compound & space group & case & method & remark & result \\
\hline
Ga$_{3}$Al$_{5}$Sb$_{8}$ & R3m & - & MS0 & doubtful: it includes the strain energy of another functional's geometry & energy of formation -0.21 eV per atom \\
AgInGa$_{2}$ & P4/mmm & neutral Ga-on-Ag antisite (GaAg), 32-site supercell & HISS & - & density of states within about 0.4 eV of the Fermi level 0.307 states/eV per atom \\
RhAu$_{2}$Zn$_{3}$ & P4/mmm & - & r²SCAN & - & elastic constant C33 167.8 GPa; elastic constant C44 54.28 GPa; Poisson's ratio (Hill average) 0.375; longitudinal speed of sound in a polycrystal 3.948 km/s; transverse speed of sound in a polycrystal 1.764 km/s; elastic Debye temperature 241.2 K \\
BiInS$_{3}$ & Pnma & - & r²SCAN & - & mean electron mass 0.41 electron masses \\